{"formula": "the reaction MoO2(acac)2* → MoO2(acac)* + acac* on Mo(110) precovered with 1.7 acac per nm²", "case": "1.75 nm² cell, acac: acetylacetonate", "xc": "harmonic transition-state theory on r2SCAN+rVV10//rev-vdW-DF2", "remark": "the same calculation in rev-vdW-DF2 missed its lab check on clean surfaces' barriers; the layer rearranges into a higher form than its reference, and a lower one may exist; the search may have missed a lower arrangement of the layer; may be too fast, as any rise to the separated fragments isn't counted", "log10(k1/s⁻¹), forward step, T = 200 °C": 0.0, "log10(k1/s⁻¹), forward step, T = 300 °C": 2.3, "log10(k1/s⁻¹), forward step, T = 400 °C": 3.9, "log10(sr) at 300 °C, with sr the reactive sticking coefficient without blocking by the layer": 0.0}
{"formula": "surface reaction SiH₂Cl₂(ad) → SiHCl₂(ad) + H(ad) on the Si termination of C54-TiSi₂(111) in the presence of 5.9 preadsorbed I atoms per nm²", "case": "1.36 nm² cell", "xc": "harmonic transition-state theory on rev-vdW-DF2", "remark": "this method missed its lab check on clean surfaces' barriers; the surface itself rearranges; the layer rearranges into a lower form than its reference; the layer has a lower arrangement that the search missed; counts from the reactant's rearranged layer; the top may be too high, as its layer is in a higher form than the reactant's", "log10(k1/s⁻¹), forward step, T = 200 °C": -0.4, "log10(k1/s⁻¹), forward step, T = 300 °C": 1.7, "log10(k1/s⁻¹), forward step, T = 400 °C": 3.2}